Ta2Fe3Co [P63/mmc] by r²SCAN → highest magnetic moment on any atom 2.48 μ_B, magnetic polarization J 1.19 T, absolute spin polarisation at the Fermi level 3 %
Na2Cr2SiO6 [Cm] by PBE → highest magnetic moment on any atom 2.27 μ_B, magnetic polarization J 0.00 T, energy of the lowest non-ferromagnetic order relative to the ferromagnetic state -139 meV per magnetic atom
Mn3FeCo2As3 [Amm2] by r²SCAN → highest magnetic moment on any atom 3.62 μ_B, magnetic polarization J 1.27 T, absolute spin polarisation at the Fermi level 4 %, energy of the lowest non-ferromagnetic order relative to the ferromagnetic state 38.7 meV per magnetic atom
Cu3O4 [P21/c] by r²SCAN → highest magnetic moment on any atom 0.21 μ_B, magnetic polarization J 0.12 T, absolute spin polarisation at the Fermi level 51 %
Ca4Cu3ThO12 [Im-3] by r²SCAN → highest magnetic moment on any atom 0.40 μ_B, magnetic polarization J 0.00 T, energy of the lowest non-ferromagnetic order relative to the ferromagnetic state -3 meV per magnetic atom
ScCrO4 [I41/amd] by r²SCAN → highest magnetic moment on any atom 0.80 μ_B, magnetic polarization J 0.17 T, absolute spin polarisation at the Fermi level 100 %, energy of the lowest non-ferromagnetic order relative to the ferromagnetic state 17 meV per magnetic atom
TaBe4C3 [P3m1] by r²SCAN (remark: the magnetic order is undecided) → highest magnetic moment on any atom 0.16 μ_B, magnetic polarization J 0.06 T, absolute spin polarisation at the Fermi level 14 %
CaFe2O4 [Cmmm] by r2SCAN+U → highest magnetic moment on any atom 3.72 μ_B, magnetic polarization J 0.00 T, energy of the lowest non-ferromagnetic order relative to the ferromagnetic state -266 meV per magnetic atom [experiment: CaFe2O4 (Pnma): ordered moment 4 μB (for Fe, 4.2 K)]